formula & space group & system & theory & result \\
\hline
Ba2ZrGeO6 & Amm2 & - & r2SCAN+rVV10 & electron band mass 0.38 m_e \\
cesium thallium chloride CsTlCl3 & Fm-3m, No. 225 & +1% strain applied along the [111] axis & mBJ & calculated minimum vertical band gap 1.946 eV \\